Simulation summary

- ThGe (space group P63/mmc, No. 194), (10-11) face: r2SCAN meta-GGA surface energy σ 1.77 J m-2
- ZrGe7O16 (space group I-4, No. 82), (110) face: r2SCAN meta-GGA surface energy σ 1.69 J m-2
- Cs8PdI6 (space group I4/mmm, No. 139), (213) face: r2SCAN+rVV10 surface energy σ 0.20 J m-2
- ZnGaAl2SiN5 (space group P21, No. 4), (001) face: r2SCAN meta-GGA surface energy σ 2.14 J m-2
- CaAl2S4 (space group Fddd, No. 70), (121) face: r2SCAN meta-GGA surface energy σ 0.53 J m-2
- Ag2HgGeSe4 (space group I-4, No. 82), (001) face: r2SCAN+rVV10 (remark: may be polar) surface energy σ 0.44 J m-2
- BaCuInS3 (space group Cmcm, No. 63), (131) face: r2SCAN+rVV10 surface energy σ 0.66 J m-2
- Nb6O (space group P-1, No. 2), (-112) face: r2SCAN meta-GGA surface energy σ 2.18 J m-2